According to DFT (LDA), t-Hf₀.₅Zr₀.₅O₂:Y (P42/nmc) with 18.8% Y on the cation sublattice and 4.69% charge-compensating V_O on the O sublattice (stress-free, one quasi-random Hf13Zr13Y6O61 cell) (remark: the same calculation in r2SCAN+rVV10 missed its lab check; the polar phase is strongly distorted; a more distorted form of the stress-free polar phase is lower; the tetragonal cell is distorted, and is tetragonal only on average; nearer to cubic than to tetragonal) has an energy relative to the polar o-phase (Pca2_1) of -86.2 meV per formula unit.
At the DFT (LDA) level, ZrO₂ in the antipolar Pbca structure, dual-substituted on the cation sublattice with 3.12% Lu and 3.12% Ta (stress-free, one quasi-random Zr30LuTaO64 cell) (remark: not checked against measurements) shows an energy relative to the polar o-phase (Pca2_1) of -13.9 meV per formula unit.
At the DFT-PBEsol level, HfO₂ + 25 at.% Zr (cation basis), orthorhombic Pbca, antipolar (stress-free, one quasi-random Hf24Zr8O64 cell) (remark: not checked against measurements) shows an energy relative to the polar o-phase (Pca2_1) of -15.3 meV per formula unit.
According to DFT-r2SCAN, m-phase HfO₂ (P21/c) containing yttrium at 12.5% and niobium at 12.5% of all cations (stress-free, one quasi-random Hf24Y4Nb4O64 cell) (remark: not checked against measurements) has an energy relative to the polar o-phase (Pca2_1) of -39.1 meV per formula unit.
According to r²SCAN+rVV10, antipolar orthorhombic Pbca Hf₀.₇₅Zr₀.₂₅O₂ with an uncompensated oxygen-vacancy concentration of 4.69% of O sites (stress-free, one quasi-random Hf24Zr8O61 cell) (remark: not checked against measurements) has an energy relative to the polar o-phase (Pca2_1) of -18.7 meV per formula unit.
According to DFT (LDA), Hf₀.₅Zr₀.₅O₂ with the monoclinic P21/c structure, Zn acceptors on 3.12% of the cation sublattice, O-site vacancies (1.56%) providing charge compensation (stress-free, one quasi-random Zr16Hf15ZnO63 cell) (remark: not checked against measurements) has an energy relative to the polar o-phase (Pca2_1) of -42.3 meV per formula unit.
According to HSE06 on r²SCAN+rVV10 geometries, antipolar Pbca-HfO₂ with 6.25% of the host cations replaced by nickel and 3.12% of the oxygen sites left vacant to compensate (stress-free, one quasi-random Hf30Ni2O62 cell) (remark: not checked against measurements) has an energy relative to the polar o-phase (Pca2_1) of -4.7 meV per formula unit.
At the HSE06 on r²SCAN+rVV10 geometries level, t-ZrO₂ (space group P42/nmc) with 12.5% V on the cation sublattice and 3.12% compensating cation vacancies per cation site (stress-free, one quasi-random Zr27V4O64 cell) (remark: the same calculation in r2SCAN+rVV10 missed its lab check; the tetragonal cell is distorted, and is tetragonal only on average) shows an energy relative to the polar o-phase (Pca2_1) of -31.4 meV per formula unit.
According to DFT-PBEsol, 6.25 cat.% La + 3.12 cat.% Si co-doped tetragonal ZrO₂ (P42/nmc) with compensating O vacancies on 1.56% of O sites (stress-free, one quasi-random Zr29La2SiO63 cell) (remark: the same calculation in r2SCAN+rVV10 missed its lab check) has an energy relative to the polar o-phase (Pca2_1) of -39.7 meV per formula unit.
According to DFT (LDA), HfO₂ in the antipolar Pbca structure, dual-substituted on the cation sublattice with 12.5% Al and 12.5% Nb (stress-free, one quasi-random Hf24Al4Nb4O64 cell) (remark: not checked against measurements) has an energy relative to the polar o-phase (Pca2_1) of 9.6 meV per formula unit.
At the HSE06 on r²SCAN+rVV10 geometries level, tetragonal (P42/nmc) ZrO2 with La on 6.25% of the cation sites and Ta on 6.25% of the cation sites (stress-free, one quasi-random Zr28La2Ta2O64 cell) (remark: the same calculation in r2SCAN+rVV10 missed its lab check) shows an energy relative to the polar o-phase (Pca2_1) of 12.1 meV per formula unit.
At the r²SCAN+rVV10 level, Hf₀.₅Zr₀.₅O₂ + 12.5 at.% Ti (cation basis), orthorhombic Pbca, antipolar (stress-free, one quasi-random Hf14Zr14Ti4O64 cell) (remark: not checked against measurements) shows an energy relative to the polar o-phase (Pca2_1) of -11.1 meV per formula unit.